Computed values

Task: estimate the r²SCAN result for EuMnSi (#129).
Answer: volume per atom 21.6 Å^3/atom